Calculated properties

hybrid DFT (HSE06) gives tetragonal rubidium calcium tin telluride Rb2CaSnTe4 in I-42m a computed band gap of 2.10 eV.